Computed values

h-BN, Si_N by hybrid DFT (HSE06) => distance between Si and its nearest neighbor N in the +3 charge state 1.91 Å, magnitude of the Si displacement from its lattice site for defect charge +3 1.12 Å, distance between Si and its nearest neighbor B in the +1 charge state 1.89 Å, magnitude of the Si displacement from its lattice site for defect charge +1 1.28 Å, distance between Si and its nearest neighbor B in the 0 charge state 1.88 Å, magnitude of the Si displacement from its lattice site for defect charge 0 1.13 Å